- SrLiB3S6 in Cc: r2SCAN+rVV10 theoretical density 2.36 g cm⁻³, E_hull (compound itself excluded from the hull) 8 meV/atom, E_coh 4.74 eV atom⁻¹
- Sn2Ba3 in P4/mbm: r2SCAN theoretical density 4.99 g cm⁻³, E_hull (compound itself excluded from the hull) 94 meV/atom, E_coh 3.24 eV atom⁻¹, DOS at EF 1.00 per eV per atom
- Sn2Cu2Th in P4/nmm: r2SCAN theoretical density 9.54 g cm⁻³, E_hull (compound itself excluded from the hull) 12 meV/atom, E_coh 4.42 eV atom⁻¹, DOS at EF 0.22 per eV per atom
- Zn3LiKO4 in Cm: r2SCAN theoretical density 4.61 g cm⁻³, E_hull (compound itself excluded from the hull) -6 meV/atom, E_coh 3.71 eV atom⁻¹
- Ge2AsTe6 in C2/c: r2SCAN+rVV10 theoretical density 6.40 g cm⁻³, E_hull (compound itself excluded from the hull) 96 meV/atom, E_coh 2.85 eV atom⁻¹, DOS at EF 0.42 per eV per atom
- SnHf3O8 in P2: r2SCAN theoretical density 8.90 g cm⁻³, E_hull (compound itself excluded from the hull) 34 meV/atom, E_coh 7.04 eV atom⁻¹
- Ru5Si3 in Pbam: PBEsol theoretical density 9.60 g cm⁻³, E_hull (compound itself excluded from the hull) 48 meV/atom, DOS at EF 0.78 per eV per atom
- InHfAg2 in Fm-3m: r2SCAN theoretical density 11.13 g cm⁻³, E_hull (compound itself excluded from the hull) 80 meV/atom, E_coh 3.67 eV atom⁻¹, DOS at EF 0.33 per eV per atom
- AgZnGaTe3 in I-42d: r2SCAN+rVV10 theoretical density 5.88 g cm⁻³, E_hull (compound itself excluded from the hull) 10 meV/atom, E_coh 2.94 eV atom⁻¹
- W5Ta2 in R-3m: r2SCAN theoretical density 18.53 g cm⁻³, E_hull (compound itself excluded from the hull) 3 meV/atom, E_coh 8.07 eV atom⁻¹, DOS at EF 0.35 per eV per atom
- InBiO4 in P2_1/c: r2SCAN theoretical density 8.01 g cm⁻³, E_hull (compound itself excluded from the hull) 23 meV/atom, E_coh 3.98 eV atom⁻¹
- CuTi4N2 in Cmcm: r2SCAN theoretical density 5.60 g cm⁻³, E_hull (compound itself excluded from the hull) 0 meV/atom, E_coh 5.85 eV atom⁻¹, DOS at EF 0.49 per eV per atom
- AlTh2H4 in I4/mcm: r2SCAN theoretical density 8.66 g cm⁻³, E_hull (compound itself excluded from the hull) 43 meV/atom, E_coh 4.05 eV atom⁻¹, DOS at EF 0.21 per eV per atom
- Ni5Mn3 in Cmmm: r2SCAN theoretical density 8.28 g cm⁻³, E_hull (compound itself excluded from the hull) 29 meV/atom, E_coh 4.34 eV atom⁻¹, DOS at EF 0.62 per eV per atom
- MgGa2H2F6 in P-3m1: r2SCAN+rVV10 theoretical density 3.01 g cm⁻³, E_hull (compound itself excluded from the hull) 82 meV/atom, E_coh 4.01 eV atom⁻¹
- In4As3Se in I-42m: r2SCAN+rVV10 theoretical density 5.37 g cm⁻³, E_hull (compound itself excluded from the hull) 104 meV/atom, E_coh 3.14 eV atom⁻¹, DOS at EF 0.27 per eV per atom
- Ti6Li2O13 in C2/m: r2SCAN theoretical density 3.25 g cm⁻³, E_hull (compound itself excluded from the hull) 27 meV/atom, E_coh 6.42 eV atom⁻¹
- V6C2N in P-31m: r2SCAN theoretical density 5.98 g cm⁻³, E_hull (compound itself excluded from the hull) -2 meV/atom, E_coh 6.09 eV atom⁻¹, DOS at EF 0.46 per eV per atom
- Al6Pd5 in Immm: r2SCAN theoretical density 7.01 g cm⁻³, E_hull (compound itself excluded from the hull) 43 meV/atom, E_coh 4.65 eV atom⁻¹, DOS at EF 0.30 per eV per atom
- ZnSrO2 in Pnma: r2SCAN theoretical density 5.59 g cm⁻³, E_hull (compound itself excluded from the hull) -13 meV/atom, E_coh 4.56 eV atom⁻¹
- Cr2V3B6 in Cmmm: r2SCAN theoretical density 5.82 g cm⁻³, E_hull (compound itself excluded from the hull) 16 meV/atom, E_coh 5.98 eV atom⁻¹, DOS at EF 0.50 per eV per atom
- La(CN2)F in Cmcm: r2SCAN+rVV10 theoretical density 5.01 g cm⁻³, E_hull (compound itself excluded from the hull) -30 meV/atom, E_coh 6.43 eV atom⁻¹
- orthorhombic TaLaO4: r2SCAN+rVV10 theoretical density 7.86 g cm⁻³, E_hull (compound itself excluded from the hull) -49 meV/atom, E_coh 7.56 eV atom⁻¹
- NbSiSb in P4/nmm: r2SCAN theoretical density 7.35 g cm⁻³, E_hull (compound itself excluded from the hull) -28 meV/atom, E_coh 5.01 eV atom⁻¹, DOS at EF 0.16 per eV per atom
- ordered CdGeAs1.5P0.5 in C2: r2SCAN theoretical density 5.30 g cm⁻³, E_hull (compound itself excluded from the hull) 2 meV/atom, E_coh 2.89 eV atom⁻¹
- ScLaGe2O7 in P2_1/c: r2SCAN theoretical density 4.87 g cm⁻³, E_hull (compound itself excluded from the hull) 27 meV/atom, E_coh 6.00 eV atom⁻¹
- CsTaS3 in P63mc: r2SCAN+rVV10 theoretical density 4.95 g cm⁻³, E_hull (compound itself excluded from the hull) 13 meV/atom, E_coh 5.03 eV atom⁻¹
- NaNbN2 in R-3m: r2SCAN theoretical density 5.02 g cm⁻³, E_hull (compound itself excluded from the hull) 12 meV/atom, E_coh 5.26 eV atom⁻¹
- Ti2ErNaO6 in Pmc2_1: r2SCAN+rVV10 theoretical density 5.86 g cm⁻³, E_hull (compound itself excluded from the hull) -41 meV/atom
- ZnCu2GeTeSe3 in Cm: r2SCAN theoretical density 5.67 g cm⁻³, E_hull (compound itself excluded from the hull) 29 meV/atom, E_coh 3.24 eV atom⁻¹
- BiLi3O4 in P2/c: r2SCAN theoretical density 5.97 g cm⁻³, E_hull (compound itself excluded from the hull) -34 meV/atom, E_coh 3.97 eV atom⁻¹
- SnCaP in P4/nmm: r2SCAN+rVV10 theoretical density 4.14 g cm⁻³, E_hull (compound itself excluded from the hull) -15 meV/atom, E_coh 3.94 eV atom⁻¹, DOS at EF 0.23 per eV per atom